DFT results

Hf0.5Zr0.5O2 (polar orthorhombic Pca2₁) doped with Gd on 6.25% of the cation sublattice and charge-balanced by vacancies on 1.56% of O sites, film orientation (001), -2% biaxial strain, Hf15Zr15Gd2O63 simulation cell, one quasi-random structure; r²SCAN+rVV10; effective number of nearest neighbors of Gd: 6.4; d_mean(Gd), bond length: 2.279 Å; effective number of nearest neighbors of Hf: 6.7; d_mean(Hf), bond length: 2.116 Å; effective number of nearest neighbors of Zr: 6.6; d_mean(Zr), bond length: 2.126 Å
Gd-doped m-HfO2 (P21/c), 6.25 cat% Gd, with 1.56% compensating O vacancies, film constrained in plane to the (001) net of the polar phase, biaxially strained by -2%, own lowest-energy orientation, alloy modeled by one Hf30Gd2O63 SQS; r²SCAN+rVV10; effective number of nearest neighbors of Gd: 6.7; d_mean(Gd), bond length: 2.267 Å; effective number of nearest neighbors of Hf: 6.5; d_mean(Hf), bond length: 2.104 Å; effective number of nearest neighbors of O: 3.4; d_mean(O), bond length: 2.110 Å
antipolar orthorhombic Pbca ZrO2 with a gadolinium cation fraction of 6.25% and a compensating oxygen-vacancy concentration of 1.56% of O sites, film constrained in plane to the (111) net of the polar phase, biaxially strained by -3%, own lowest-energy orientation, alloy modeled by one Zr30Gd2O63 SQS; r²SCAN+rVV10; effective number of nearest neighbors of Gd: 6.8; d_mean(Gd), bond length: 2.288 Å; effective number of nearest neighbors of Zr: 6.7; d_mean(Zr), bond length: 2.126 Å; effective number of nearest neighbors of O: 3.4; d_mean(O), bond length: 2.130 Å
Gd,Si-codoped m-HfO2 (P21/c), 6.25% Gd and 3.12% Si per cation site, compensating V_O on 1.56% of O sites, cell and ions relaxed to zero stress, single Hf29Gd2SiO63 SQS cell; r²SCAN+rVV10; effective number of nearest neighbors of Gd: 6.6; d_mean(Gd), bond length: 2.275 Å; effective number of nearest neighbors of Hf: 6.5; d_mean(Hf), bond length: 2.119 Å; effective number of nearest neighbors of Si: 4.0; d_mean(Si), bond length: 1.677 Å